Computed values

1. dissociation of adsorbed RuOF2 into adsorbed RuF2 and O on Ru(0001): optB88-vdW//rev-vdW-DF2 (remark: the same calculation in rev-vdW-DF2 missed its lab check; further bonds break past the saddle) activation barrier from the adsorbed reactant 0.33 eV, energy of the transition state relative to the gas-phase reactant -3.86 eV
2. cyclo[C(CH2CH3)CH2CH2CH2CHCH]* → cyclo[C(CH2CH3)CH2CH2CHCHCH]* + H* on Mo(321): r2SCAN+rVV10//rev-vdW-DF2 (remark: the same calculation in rev-vdW-DF2 missed its lab check) activation barrier from the adsorbed reactant 0.61 eV